Se_Cu substitutional defect at the Σ5(210)[001] STGB in fcc Cu, boundary decorated with one Se atom per 0.14 nm², elongated along its normal at 0 K with the cross-section held fixed, bicrystal cell of 30 sites, smallest width 3.6 Å, interboundary distance 12 Å; RPBE (remark: not checked against measurements; the boundary with Se gave way in part first, so it may depend much on the loading steps; less sure, as a step didn't converge); ideal tensile strength change Δσ_max/σ_max(clean GB) -57.7 %